Simulation summary

Calculations on an N atom (bonded to 2 C and Al) of intact adsorbed Al(NMe2)3 on bare NiAl(110) (coverage 1.08 per nm²) with r2SCAN ΔSCF on r2SCAN+rVV10 geometries (remark: not checked against measurements) yield an initial-state part of the N 1s shift (relative to N bonded to 2 C and Al in gaseous Al(NMe2)3, after adding the adsorbate-free surface's work function) of 0.54 eV.
Calculations on an adsorbed molybdenum cluster of 6 atoms on the clean Ti-terminated TiN(111) surface (not reacted with the substrate) with DFT (PBEsol) (remark: the same calculation in r2SCAN+rVV10 missed its lab check; a larger cell may hold a lower, longer shape; the slab's magnetism may be an artefact) yield an energy of the heaped or upright form less the flat-lying form of 0.99 eV.
Calculations on an In atom (bonded to 4 O and 1 H; to 5 O without the defect; 1.78 Å from the defect) at interstitial H (charge -1; as H on metal; nearest metals Zn at 1.7 Å, In at 1.8 Å, Ga at 2.5 Å, Zn at 3.3 Å and Zn at 3.3 Å) in a-InGaZnO4 obtained at a quenching rate of 270 K ps⁻¹ with DFT (r2SCAN) (remark: such values missed their lab check, which had only other elements; a learned potential made the glass; usually not the lowest form at this charge; the sign means little, as η is near 1) yield an indium-115 quadrupolar coupling C_Q of -174 MHz and an EFG tensor asymmetry of 0.93.
Calculations on the gas-phase reaction Co(MeCp)(CO)2 → Co(MeCp)(CO) + CO with PBE0-D3(BJ) yield a d_reactant(Co-C), leaving ligand of 1.724 Å, a cumulative Wiberg-Mayer bond order of the leaving ligand to the remaining fragment of 0.96, a reciprocal of the compliance constant of the bond that breaks of 354 N/m, a Q_Bader(L), L = leaving ligand, reactant geometry of -0.19 e and a bond snapping energy (electronic, unrelaxed fragments) of 169 kJ/mol.
Calculations on a surface O atom (bonded to Ir, and to C and Al of the adsorbate; 0.9 Å above the adsorbate-free surface's top heavy atom) beside reacted AlMeCl2 (split into AlCl2 (on Ir and O) and CH3 (on O)) on Ir(111), with a quarter layer of O in fcc hollows (2×2) (coverage 0.98 per nm²) with r2SCAN+rVV10 (remark: other products may be lower) yield a bond length d(O-Ir) of 2.14 Å, an O–C bond length to the adsorbate of 1.43 Å and an O–Al bond length to the adsorbate of 1.79 Å.
With hybrid DFT (HSE06), we obtain for an O vacancy with added F near the interface of Al2O3 on GaN(0001) (0.8 Å deep in a-Al2O3 on Ga-face GaN (0001), interface 1) (remark: one site in one model; not checked against measurements) a binding energy (positive if bound) relative to interstitial F 5.2 Å into the amorphous Al2O3 (Fermi level at the CBM of GaN) of -0.20 eV.
Calculations on the CuF + OH dissociation channel of the isolated CuF(OH) molecule with CCSD(T)//ωB97X-D3(BJ) (remark: not checked against measurements) yield a BDE at 0 K of 2.80 eV.
Calculations on Te on O's site in β-Ga2O3 [C2/m] (on the O site with 3 Ga neighbours at a mean 1.91 Å, net spin 1 μB at charge +3 and 0 μB at charge +2) with DFT (r2SCAN) (remark: one charge is never the lowest (negative U); such values missed their lab check) yield a Franck–Condon shift dFC in charge state +3, from the geometry of charge state +2 of 0.97 eV, a SHR in charge state +3, from the geometry of charge state +2 of 37, an effective phonon energy ħΩ in charge state +3, along the +3/+2 configuration coordinate of 20 meV, a Franck–Condon shift dFC in charge state +2, from the geometry of charge state +3 of 1.02 eV, a SHR in charge state +2, from the geometry of charge state +3 of 41 and an effective phonon energy ħΩ in charge state +2, along the +3/+2 configuration coordinate of 19 meV.
With DFT (LDA), we obtain for the polar Pca2₁ phase of HfO2 with 12.5 cat.% Bi and compensating vacancies on 3.12% of O sites (all stresses relaxed to zero, one SQS model Hf28Bi4O62, homogeneous (not domain-wall) switching with polar and spacer layers swapped) (remark: not checked against measurements) an energy barrier for polarization reversal of 36.7 meV per formula unit, an energy difference between the reversed and initial states at fixed dopant positions of 21.7 meV per formula unit and a half the switched polarization along c of 44.6 μC cm⁻².
Calculations on rutile-structured TiO2 ((100) film coherently strained to WO2, space group C2) with r2SCAN+rVV10 (remark: not checked against measurements; one mode may be slightly unstable) yield an avg. bond distance for Ti of 1.929 Å, a shortest Ti bond length of 1.854 Å, a Ti-site ECoN of 5.7, a largest Ti displacement magnitude u_max from ideal positions of 0.13 Å and a largest O displacement magnitude u_max from ideal positions of 0.12 Å.
Calculations on the gas-phase dissociative electron attachment e⁻ + GaF3(OMe2) → GaF2(OMe2)⁻ (as loosely held pieces) + F with ωB97M-V//ωB97X-D3(BJ) (remark: not checked against measurements) yield a thermodynamic threshold energy at 0 K of 3.10 eV.
With RPBE//rev-vdW-DF2, we obtain for SiH2I2(a) → SiHI2(a) + H(a) on Si-terminated t-MoSi2(112) predosed to a coverage of 12.1 O atoms/nm² (surface cell area 1.24 nm²) (remark: the surface itself rearranges; the layer has a lower arrangement that the search missed; may include a further rebuilding of the surface; the reactant is unbound in this method, so this means little) a reaction barrier measured from the adsorbed reactant of 1.45 eV.
Calculations on an ordered monolayer of the phosphonic acid C8H19O3P (R-PO(OH)2 → RPO3H* + ½ H2, R = octyl) on pristine (110) facet of Ta with r2SCAN+rVV10 on rev-vdW-DF2 geometries (remark: this kind of calculation missed its lab check) yield a surface coverage that minimizes the energy per molecule (out of 3.72, 4.35 and 5.21) of 4.35 molecules/nm².
With rev-vdW-DF2//r2SCAN+rVV10, we obtain for AlMe3 adsorbed on fluorinated wurtzite ZnO(0001), with 5.6 bridging F per nm² (coverage 0.92 per nm², reacted: split into AlC2H6 (on F and Zn) and CH3 (on Zn), 1 Al-C bond opened) (remark: not checked against measurements; the slab has an unscreened polarization field; counts from the monomer, though the vapour can be largely dimers; other products may be lower) a reactive adsorption energy relative to the gas-phase molecule (negative = exothermic) of -2.87 eV.
With DD-r2SCAN, we obtain for the vacancy-indium pair (VN–InGa) in wurtzite gallium mononitride (overall spin moment 1 μB when the defect charge is +2, 0 μB when it is +1) (remark: such values missed their lab check) an emission linewidth at 0 K for electron capture by the +2 charge state of 0.40 eV.
With optB88-vdW//rev-vdW-DF2, we obtain for W–C2H4 bond cleavage in adsorbed W(C2H4), giving W* + C2H4*, on W(110) (remark: this method puts whole depositions too far uphill) a ΔE of reaction with adsorbates at infinite separation of -0.11 eV.
With transition-state theory on PBEsol with r2SCAN+rVV10's prefactor, we obtain for stepped Mo(110) with a single Mo adatom and a close-packed step having Ge at every second edge position (remark: the same calculation in r2SCAN+rVV10 missed its lab check on barriers; the adatom is metastable, as it's lower once it enters or rearranges the surface; the added element's arrangement is assumed) a rate constant k(25 °C) per path for hops along the step's lower edge of 14 s⁻¹, a rate constant k(100 °C) per path for hops along the step's lower edge of 2600 s⁻¹, a rate constant k(250 °C) per path for hops along the step's lower edge of 1e+06 s⁻¹ and a rate constant k(400 °C) per path for hops along the step's lower edge of 2.8e+07 s⁻¹.
Calculations on substitutional selenium on the oxygen site (SeO) in corundum (aluminum(III) oxide) (overall spin moment 0 μB when the defect charge is +4, 1 μB when it is +3) with HISS (remark: it has rearranged away from the named sites; one charge is never the lowest (negative U); an unsure charge correction; this method missed its lab check) yield a (+4/+3) defect level above the top of the valence band of 3.96 eV and a (+4/+3) defect level below the bottom of the conduction band of 5.49 eV.
With HSE06 on r2SCAN+rVV10 geometries, we obtain for tetragonal (P42/nmc) HfO2 with La on 3.12% of the cation sites, Sc on 3.12% of the cation sites and compensating vacancies on 1.56% of the O sites (stress-free, one quasi-random Hf30LaScO63 cell) (remark: not checked against measurements; the tetragonal cell is distorted, and is tetragonal only on average) a calculated E_gap (counting any defect levels) of 5.93 eV.
With hybrid DFT (HSE06), we obtain for an O atom (bonded to 2 Al at 1.75 to 1.91 Å and 1 Ga at 2.00 Å; 4.4 Å from the defect's centre; 2.5 Å into the amorphous Al2O3 from the interface) at an As vacancy (charge +1; 1.9 Å into the In0.5Ga0.5As from the interface) in a stack of Al2O3 on cation-terminated In0.5Ga0.5As(001) (remark: one small model of the interface; the alloy is an ordered stand-in) a ground-state O partial charge from intrinsic atomic orbitals of -0.86 e.
Calculations on gaseous [LiH]2 (name: lithium hydride dimer) with binary-encounter-Bethe (BEB) theory on Hartree-Fock orbitals with an ωB97M-V threshold (remark: not checked against measurements) yield a total cross section for ionization by electron impact at 70 eV of 5.13 Å², a total cross section for ionization by electron impact at 100 eV of 4.50 Å², a total cross section for ionization by electron impact at 200 eV of 3.13 Å², a total cross section for ionization by electron impact at 500 eV of 1.68 Å² and a total cross section for ionization by electron impact at 1000 eV of 0.987 Å².
With r2SCAN+rVV10, we obtain for a shorted metal-ferroelectric-metal structure of Pca2_1 Hf0.5Zr0.5O2(001) with Mo(110) as top and bottom electrodes (8 cation planes thick, ordered alloy, bcc Mo strained to fit the film, abrupt single-domain model, polarization counted from cubic fluorite, with La in place of all the outermost cations and 1/2 O removed for each outermost cation at its top interface, polarized away from the top interface, at the interface that the polarization points away from) (remark: not checked against measurements; the film reconstructed here) a distance between the film's outermost cation plane and the first electrode plane of 3.17 Å, a first-layer buckling of the electrode of 0.43 Å, a QTAIM charge per unit area on the closer half of the electrode of 1.58 e/nm², an average Bader charge of the film's outermost O atoms of -1.20 e and a maximum height of the film's O atoms above its outermost cation plane of 1.88 Å.
Calculations on one impact of a neutral 4 eV Xe atom on pristine platinum (111) surface (incidence angle 45° from the surface normal, impact parameters 1.08 and 1.87 Å to two top-layer Pt atoms, slab at 0 K, at peak force on the projectile) with r2SCAN+rVV10 on r2SCAN geometries (remark: not checked against measurements; one trajectory, not a mean) yield a potential energy V (zero for the slab at rest with the projectile far away) of 1.25 eV.
With rev-vdW-DF2, we obtain for CH3NC(CH3)N on Al-terminated RuAl(100) (remark: the program warned about an electronic state) a shortest adsorbate-to-substrate N–Al bond distance of 1.94 Å, a largest C-N bond length inside the adsorbate of 1.46 Å and a C–C bond length in the adsorbate of 1.51 Å.
Calculations on the transition state of the gas-phase abstraction Ru(CH2CHCHCH2)(PhEt) + Cl → Ru(cyclo[C(CH2CH2)CHCHCHCHCH])(CH2CHCHCH2) + HCl (doublet path; PhEt: ethylbenzene) with ωB97X-D3(BJ) yield a magnitude of ν_imag of 960 cm-1, a Hirshfeld charge of the first reactant fragment of 0.19 e and a net spin population (α − β) on the first reactant moiety of 0.66.
With DFT (r2SCAN), we obtain for an O atom (neighbours Zn at 1.96 Å (which has 3 O), Zn at 2.01 Å (3 O), Zn at 2.03 Å (4 O), Zn at 2.20 Å (4 O); 2.89 Å from the defect) at an O vacancy (charge +1; the missing O was bonded to 4 Zn; nearest metals Zn at 1.6 Å, Zn at 2.1 Å, Zn at 2.7 Å, Zn at 2.7 Å and Ga at 3.2 Å) in a-Ga-Zn-O (cation ratio Ga:Zn = 1:5) (remark: a learned potential made the glass; this form is never the stable one in HSE06) an atomic s spin population ρs in the PAW sphere of 0.007 electrons and a spin-up minus spin-down p occupancy of the atom's PAW sphere of 0.050 electrons.
Calculations on the etch step (*Ge)2(*SiH)GeH + H2O(g) → (*Ge)2GeH(OH) + *SiH2 (H2O breaking the Ge-Si dimer bond) on Si0.5Ge0.5(100)-(2×1), with one H on each dimer atom (1.22 nm² cell) with transition-state theory on RPBE//r2SCAN+rVV10 (remark: r2SCAN+rVV10 missed its lab check on barriers; one random arrangement of the alloy) yield a log10 of the reaction rate per free site (s⁻¹) from the gas at 1 Torr and 25 °C of -23.4, a log10 of the reaction rate per free site (s⁻¹) from the gas at 1 Torr and 250 °C of -12.1 and a log10 of the reaction rate per free site (s⁻¹) from the gas at 1 Torr and 600 °C of -5.9.
Calculations on cyclo[CH2CH2CH2CHCH]* on Co/Si-terminated CoSi2(110) with rev-vdW-DF2 (remark: this method missed its lab check) yield a surface binding energy of the adsorbate, Eb (negative if bound) of -1.38 eV and a formation energy relative to CH4(g) and H2(g) of 3.43 eV.
With RPBE + Boltzmann transport, we obtain for L10 PtCd (remark: the same calculation in r2SCAN missed its lab check) a λa at 295 K, electron mean free path from (ρλ)_a/ρph,a of 23.9 nm, an EMFP at 295 K, ∥ c (ρλ product / phonon-limited resistivity) of 30.2 nm, a current-weighted electron mean free path along the a axis at 295 K of 26.6 nm and a current-weighted electron mean free path along the c axis at 295 K of 31.5 nm.
With r2SCAN-D4//ωB97X-D3(BJ), we obtain for gaseous Ga(MeCp)Me (name: methyl(methylcyclopentadienyl)gallium) (remark: not checked against measurements) a first vertical ionization energy of 6.76 eV, an adiabatic IP of 5.34 eV, an EA_v of 0.65 eV, an AEA with rearrangement upon electron attachment of 1.49 eV and an anion VDE (rearranged anion structure) of 2.17 eV.
With r2SCAN+rVV10, we obtain for SiHMe3 adsorbed on α-cristobalite SiO2(101) with 4.9 Si-CH3 per nm² (non-dissociative adsorption, θ = 0.61 nm⁻²) a q_ads (Bader, net) of 0.01 e and a change in vacuum level on adsorption of -0.06 eV.
With scalar-relativistic LDA, we obtain for an isolated pair of neutral Ge and Cd atoms (lowest electronic state found, head-on collision, by centre-of-mass energy) (remark: not checked against measurements) a minimum approach distance at an energy of 1000 eV of 0.635 Å and a minimum approach distance at an energy of 3000 eV of 0.458 Å.